DFT results

Q: What does r2SCAN molecular dynamics give for one impact of a neutral 5 eV F atom on adsorbate-free TiN(100) (normal incidence, impact line 1.08 Å from a top N atom and 1.12 Å from a Ti atom 0.2 Å below the top, slab at 0 K) (remark: the total energy wasn't well conserved; one trajectory, not a mean)?
A: The kinetic energy of the atoms that stay (at the run's end, after 310 fs) is 3.61 eV, the gain in potential energy (at the run's end, after 310 fs) is -1.62 eV and the energy carried off by the damping that stands for the surrounding solid (at the run's end, after 310 fs) is 2.91 eV.

Task: estimate the r2SCAN molecular dynamics result for one impact of a neutral 25 eV Ar atom on bare monoclinic HfO₂(1̄11) slab (angle of incidence 30° (normal = 0°), 0.55 Å from Hf 1.2 Å below the top and 1.68 Å from O 0.6 Å below the top, 0 K) (remark: one trajectory, not a mean).
Answer: kinetic energy of the atoms that stay (at the run's end, after 154 fs) 4.71 eV, gain in potential energy (at the run's end, after 154 fs) 7.70 eV and energy carried off by the damping that stands for the surrounding solid (at the run's end, after 154 fs) 0.58 eV

Q: What does r2SCAN molecular dynamics give for one impact of a neutral 25 eV Ar atom on Si(111), with one H on each top Si atom, after 7.8 exchanges per nm² of H for F (incident along the normal, on a line that passes 1.72 Å from F 1.6 Å above the top and 1.72 Å from Si at the top, slab at 0 K) (remark: the slab is thin for this impact; one trajectory, not a mean)?
A: The kinetic energy of the atoms that stay (at the run's end, after 413 fs) is 4.30 eV, the gain in potential energy (at the run's end, after 413 fs) is 13.36 eV and the energy carried off by the damping that stands for the surrounding solid (at the run's end, after 413 fs) is 5.95 eV.